Simulation summary

A freestanding 3 nm thick membrane with (100) surface orientation, made of Mo [Im-3m] (19 atomic layers) was studied in RPBE on rescaled r²SCAN geometries (remark: not checked against measurements), where its per-atom excess energy E$_{exc}$ vs. bulk (0 K) equals 0.200 eV per atom and its surface excess energy based on nominal area at 0 K equals 3.02 J/m2.
A free-standing 0.46 nm diameter [110] nanowire of Co [Fm-3m] (4 atoms per repeat) was studied in PBEsol (remark: not checked against measurements), where its per-atom excess energy E$_{exc}$ vs. bulk (0 K) equals 1.654 eV per atom and its surface excess energy based on nominal area at 0 K equals 2.97 J/m2.
A free-standing 0.72 nm thick (100) film of NiSi2 [Fm-3m] (5 atomic layers, both faces Si-terminated) was studied in PBEsol on rescaled r²SCAN geometries (remark: not checked against measurements), where its energy ΔE above the bulk crystal at T = 0 K with diamond-phase Si as the reservoir for atoms in excess of stoichiometry equals 0.347 eV per atom and its 0 K surface excess energy per nominal area with a diamond-cubic silicon reservoir for off-stoichiometric atoms equals 1.53 J/m2.
Within r²SCAN, an unsupported Ø 0.8 nm nanowire with [110] axial orientation, made of PtAl [P2$_1$3] (24 atoms per repeat, as Al12Pt12) (remark: not checked against measurements) is found to have a per-atom excess energy E$_{exc}$ vs. bulk (0 K) of 0.898 eV per atom and a surface excess energy based on nominal area at 0 K of 1.99 J/m2.
Within r²SCAN, a freestanding 0.27 nm thick membrane with (11-20) surface orientation, made of Ru [P6$_3$/mmc] (2 atomic layers) (remark: not checked against measurements; magnetic here, unlike the bulk, perhaps spuriously) is found to have a per-atom excess energy E$_{exc}$ vs. bulk (0 K) of 1.886 eV per atom and a surface excess energy based on nominal area at 0 K of 3.02 J/m2.
A free-standing 2.14 nm diameter [100] nanowire of NiAl [Pm-3m] (88 atoms per repeat, as Al44Ni44) was studied in r²SCAN (remark: not checked against measurements), where its per-atom excess energy E$_{exc}$ vs. bulk (0 K) equals 0.306 eV per atom and its surface excess energy based on nominal area at 0 K equals 2.24 J/m2.
A freestanding 0.7 nm thick membrane with (110) surface orientation, made of Ta [Im-3m] (3 atomic layers) was studied in RPBE on rescaled r²SCAN geometries (remark: not checked against measurements), where its per-atom excess energy E$_{exc}$ vs. bulk (0 K) equals 0.736 eV per atom and its surface excess energy based on nominal area at 0 K equals 2.24 J/m2.
An unsupported Ø 1.69 nm nanowire with [110] axial orientation, made of Ir [Fm-3m] (43 atoms per repeat) was studied in r²SCAN (remark: not checked against measurements), where its per-atom excess energy E$_{exc}$ vs. bulk (0 K) equals 0.616 eV per atom and its surface excess energy based on nominal area at 0 K equals 2.93 J/m2.
Within PBEsol on rescaled r²SCAN geometries, a freestanding 2.97 nm thick membrane with (101) surface orientation, made of WSi$_2$ [I4/mmm] (30 atomic layers, both faces Si-terminated and cut 0.99 Å above the next W layer) (remark: not checked against measurements) is found to have a per-atom excess energy E$_{exc}$ vs. bulk (0 K) of 0.136 eV per atom and a surface excess energy based on nominal area at 0 K of 2.42 J/m2.
Within PBEsol, a freestanding 2.99 nm thick membrane with (110) surface orientation, made of CoAl [Pm-3m] (15 atomic layers) (remark: not checked against measurements) is found to have a per-atom excess energy E$_{exc}$ vs. bulk (0 K) of 0.113 eV per atom and a surface excess energy based on nominal area at 0 K of 2.40 J/m2.
Within PBEsol on rescaled r²SCAN geometries, an unsupported Ø 0.8 nm nanowire with [110] axial orientation, made of NbAs [I4$_1$md] (14 atoms per repeat, as Nb7As7) (remark: not checked against measurements; partly reconstructed from the ideal cut) is found to have a per-atom excess energy E$_{exc}$ vs. bulk (0 K) of 0.861 eV per atom and a surface excess energy based on nominal area at 0 K of 1.59 J/m2.
An unsupported Ø 1.32 nm nanowire with [100] axial orientation, made of Nb [Im-3m] (25 atoms per repeat) was studied in PBEsol on rescaled r²SCAN geometries (remark: not checked against measurements), where its per-atom excess energy E$_{exc}$ vs. bulk (0 K) equals 0.845 eV per atom and its surface excess energy based on nominal area at 0 K equals 2.50 J/m2.
An unsupported Ø 0.65 nm nanowire with [100] axial orientation, made of Al$_3$Sc [Pm-3m] (8 atoms per repeat, as Al6Sc2) was studied in RPBE on rescaled r²SCAN geometries (remark: not checked against measurements), where its per-atom excess energy E$_{exc}$ vs. bulk (0 K) equals 0.978 eV per atom and its surface excess energy based on nominal area at 0 K equals 1.46 J/m2.
Within RPBE on rescaled r²SCAN geometries, a free-standing 0.44 nm diameter [111] nanowire of RhAl [Pm-3m] (6 atoms per repeat, as Al3Rh3) (remark: not checked against measurements) is found to have a per-atom excess energy E$_{exc}$ vs. bulk (0 K) of 1.572 eV per atom and a surface excess energy based on nominal area at 0 K of 2.05 J/m2.
Within PBEsol on rescaled r²SCAN geometries, a free-standing 1.02 nm diameter [001] nanowire of MoSi2 [I4/mmm] (48 atoms per repeat, as Mo16Si32) (remark: not checked against measurements) is found to have a per-atom excess energy E$_{exc}$ vs. bulk (0 K) of 0.827 eV per atom and a surface excess energy based on nominal area at 0 K of 2.55 J/m2.
Within PBEsol on rescaled r²SCAN geometries, a freestanding 4.95 nm thick membrane with (111) surface orientation, made of Cu [Fm-3m] (24 atomic layers) (remark: not checked against measurements) is found to have a per-atom excess energy E$_{exc}$ vs. bulk (0 K) of 0.046 eV per atom and a surface excess energy based on nominal area at 0 K of 1.61 J/m2.